* La₅V₃O₇Se₆ (Pmmn), (001) surface plane, Se termination above 2 La: r²SCAN work function 3.96 eV
* Ba6Ga5N (R-3c), (10-11) surface, ending in Ga over Ba, BaGa (out of Ba2Ga) and Ba: r²SCAN work function 2.25 eV
* ZrSi₂ (Fddd), (001) surface plane, ZrSi₂ termination above ZrSi₂: r²SCAN work function 3.28 eV [experimental value: ZrSi2 (Cmcm): work function = 3.8 eV (298 K)]
* Y₂Ni₂In (Cmmm), (110) surface plane, Y termination above Ni: r²SCAN work function 3.10 eV
* CaGe (Cmcm), (001) surface plane, a half-occupied layer of CaGe termination above CaGe: r²SCAN work function 3.35 eV
* Nd₂Te₅ (Cmcm), (010) surface plane, 2 Te termination above Nd and Te: r2SCAN+rVV10 work function 5.08 eV
* Cu2AuGaTe4 (I-42m), (101) surface, ending in half a plane of Au over Te: r2SCAN+rVV10 work function 5.17 eV
* BaGdCo₂O₅ (P4/mmm), (101) surface plane, a half-occupied layer of Ba termination above O: r²SCAN work function 2.85 eV
* hcp Ru (P6₃/mmc), (10-11) surface plane, Ru termination above Ru: r²SCAN work function 4.95 eV [experimental value: Ru (hcp, P63/mmc): work function = 4.71 eV (298 K)]
* B2 TaW, (110) surface plane, TaW termination above TaW: r²SCAN work function 4.85 eV
* SrAg (Pnma), (001) surface, ending in half a plane of SrAg over SrAg: r²SCAN work function 2.60 eV
* HoPdGa (Pnma), (100) surface plane, Ho termination above Ho: r²SCAN work function 3.05 eV
* NbPd₆Au (P4/mmm), (101) surface plane, a half-occupied layer of PdAu termination above 2 Pd: r²SCAN work function 4.81 eV
* Y6In2O (Fm-3m), (111) surface, ending in O over Y3In: r²SCAN work function 3.44 eV
* La₄Pt₂Bi (Cmcm), (001) surface plane, a half-occupied layer of LaBi termination above La: r²SCAN work function 3.06 eV
* LaIr2SnP (P4/nmm), (001) surface, ending in half a plane of La over Sn: r²SCAN work function 2.88 eV
* ErPdSn (P-62m), (10-10) surface plane, a half-occupied layer of ErPdSn termination above Sn: r²SCAN work function 4.06 eV
* NiSbF (Pmmn), (021) surface plane, NiSb termination above 2 F: r²SCAN work function 5.17 eV
* ZrCuSi (Pnma), (101) surface plane, Zr₂Si termination above Cu: r²SCAN work function 3.46 eV
* Y₂RuZn₄ (P4/nmm), (110) surface plane, Zn termination above YRu: r²SCAN work function 3.71 eV
* ZrCoGa (P-62m), (10-10) surface plane, ZrCoGa termination above Ga: r²SCAN work function 4.23 eV
* Hf2PdSb3 (P-4m2), (101) surface, ending in half a plane of Sb over Sb and Pd: r²SCAN work function 4.72 eV
* ErPt2Si2 (P4/nmm), (001) surface, ending in Er over Si: r²SCAN work function 2.59 eV
* Zr₂NiAs₂ (P6₃/mmc), (0001) surface plane, Zr termination above As: r²SCAN work function 3.99 eV
* SrIr₂Ge₂ (I4/mmm), (103) surface plane, Ir termination above Ge: r²SCAN work function 3.94 eV
* YCo3B2 (P6/mmm), (0001) surface, ending in 3 Co over YB2: r²SCAN work function 4.58 eV
* YAlSi₂ (P-3m1), (0001) surface plane, Al termination above Si: r²SCAN work function 4.25 eV
* Ta₃Mo₅ (Immm), (013) surface plane, a half-occupied layer of Ta termination above Ta and Mo: r²SCAN work function 3.83 eV
* Ag2FeSnSe4 (Pmn21), (100) surface, ending in half a plane of Ag2Se2 over FeSnSe2: r2SCAN+rVV10 work function 5.52 eV
* ScPtGa (Pnma), (100) surface plane, Sc termination above Ga: r²SCAN work function 2.92 eV
* MgNiGe (Pnma), (001) surface plane, Mg termination above Ge: r²SCAN work function 3.61 eV
* SrPtAuAl5 (Imm2), (011) surface, ending in half a plane of Sr over Al and Au: r²SCAN work function 2.96 eV